First-principles data

crystal  space group  functional  DOS near EF (about ±0.4 eV) [states/eV per atom]
NbSnS2Se2  P3m1  LDA  0.352